DFT results

With r²SCAN, we obtain for Mg4Zn3O7 [R-3m] a directional harmonic mean hole mass ⟨1/m<sub>h</sub>*⟩⁻¹ of 1.250 m_0. With GGA-PBEsol, we obtain for Ca<sub>2</sub>FeP<sub>2</sub>Ru<sub>3</sub>Si<sub>2</sub> [C2] a theoretical energy band gap of 0.00 eV.